formula & symmetry & system & method & remark & EA [eV] \\
\hline
IrSF & - & two-dimensional structure & HSE12s & doubtful & 3.6 \\
Cd6S2Se3Te & P31m & (10-10) surface, 19.3 Å film & PBEsol+D3(BJ) & - & 4.6 \\